Calculated properties

According to HSE, the (100) HfFeNiSi2 surface in I-4m2 (7.4 Å thick film) has a DOS within ~0.2 eV of EF of 0.332 states/eV per atom, a spin polarization around the Fermi energy of 24.53 % and a highest spin moment of any atom of 2.568 μB.
According to r²SCAN, C15 TaV2 in Fd-3m has a lattice parameter along the a axis of 7.107 Å. In experiments on it, a = 7.16 Å (MgCu2 type, neutron diffraction).
At the r²SCAN+SOC level, V substituting for Nb (site 1 of 2) in NbC in P63/mmc (1 in 24) shows a DOS within ~0.4 eV of EF of 0.383 states/eV per atom.
According to HSE12+SOC, a (11-20) film of LaAgPb (about 7 Å thick, with Mg for the outermost Ag) (remark: doubtful: this k-mesh is coarse for a metal) has an E_vac − EF of 3.6 eV.
According to MACE-MPA-0 (machine-learned potential), NiBi2 in Pa-3 has a mean atomic volume of 24 A^3/atom.
According to HSE, Y2ScIn2 in P4/mbm has a DOS within ~0.2 eV of EF of 0.565 states/eV per atom.
According to r²SCAN, a neutral Gd antisite on the Sr site in double perovskite Sr2GdRuO6 (40-atom supercell) (remark: not the ground state) has a M_tot per cell of 46 μB and a highest spin moment of any atom of 6.771 μB.
According to r²SCAN+D4+SOC, the (10-10) CdO surface in P63/mmc (10.0 Å thick film) (remark: doubtful: it includes the strain energy of another functional's geometry) has a specific surface energy of 1.0 J/m2. In the lab, CdO (Fm-3m) shows a mean surface energy of 0.5 J/m² (rough surface enthalpy from heat of dissolution of powder, heat of solution calorimetry).